First-principles data

Formula	Symmetry	Case	Theory	Remark	Result
MgZn3S2Se2	Fmm2	-	PBEsol0	-	theoretical band gap 3.58 eV
In3PSb2	P3m1	(11-20) facet, 4.5 Å film	PBEsol	-	mean distance to the nearest neighbour 2.640 Å; distance between the film's outermost nuclei 3.133 Å; shortest distance between two atoms 2.493 Å
Co2B (dicobalt boride)	I4/mcm	(101) facet, 4.8 Å film	LDA	doubtful: it includes the strain energy of another functional's geometry	surface energy 3.36 J/m2
Fe2CoNiB4	Pm	Mn_Fe defect (site 1 of 2), 1 in 8	MACE-MPA-0 (machine-learned potential)	-	substitution energy -0.21 eV
Sc2GeSiO7	Cm	N_O defect (site 3 of 5), 14.3% N	mBJ	-	theoretical gap between filled and empty levels 3.767 eV
NbMo3CN3	P3m1	O_N defect (site 2 of 3), 1 in 12	PBEsol	-	substitution energy -0.57 eV
wurtzite SnC	P63mc	-	HSE06@PBE	-	theoretical band gap 1.78 eV
LiAg3	I4/mmm	(100) surface, 7.9 Å film	LDA	doubtful	density of states within about 0.2 eV of the Fermi level 0.451 states/eV per atom
Zn2SiGeN4	Pc	-	MACE-MPA-0 (machine-learned potential)	-	energy of formation -0.55 eV/atom
ScAlN2	P4/mmm	(110) surface, 6.5 Å film	r²SCAN	-	ionization energy 3.77 eV
rock salt potassium hydride	-	(001) facet, 22.4 Å film	PBEsol	-	ionization energy 3.84 eV
dolomite-type BaB2TiO6	R-3	Va_O^{0} defect, 30-atom cell	r²SCAN	-	mean outward shift of the defect site's first shell of neighbours -0.302 Å; largest shift of a host atom 0.430 Å
HfSnO4	Cmmm	Va_Sn^{0} defect, 24-atom cell, from the pure elements	PBEsol	-	defect formation energy 12.17 eV
TaZrCu	I4mm	(100) facet, 7.2 Å film	PBE	-	work function 3.42 eV
ordered GeS1.25Se0.75	Cm	-	HSEsol	-	theoretical band gap 0.00 eV
hcp osmium	-	-	PBE	-	density of states within about 0.2 eV of the Fermi level 0.614 states/eV per atom; mean Fermi velocity 7.736 10⁵ m/s